We ran HSE06 on r2SCAN geometries on an O atom (bonded to 2 Ga and 1 Zn; 3.95 Å from the defect) at interstitial H (charge -1; as a hydroxyl; nearest metals Zn at 2.4 Å, Ga at 2.5 Å, In at 2.6 Å, In at 2.7 Å and Zn at 3.0 Å) in a-InGaZnO4 (cooling rate 3 K/ps) (remark: such values missed their lab check; a learned potential made the glass; it may ionize in a larger cell; metals trap two of the electrons, and in HSE06 such forms are almost never as stable as charge +1; includes a lasting rearrangement of the glass) and found that its quadrupole coupling C_Q of ¹⁷O is 4.99 MHz.
We ran DFT (PBEsol) on the band of the rock of CH3 bonded to N (the higher in wavenumber of 2 such; 3 modes per cell) at the reacting site before the step O-H* + O-Hf(NEtMe)3* → (O)2Hf(NEtMe)2* + HNEtMe (earlier: Hf(NEtMe)4 binds at O-H and loses NEtMe as HNEtMe) on OH-terminated amorphous SiO2 (4.1 OH nm⁻²) (cell covering 1.5 square nanometres) (remark: not checked against measurements; one small patch, and a learned potential made the glass; rough, from few k-points) and found that its infrared intensity (per cell, summed over both in-plane directions) is 190 km/mol.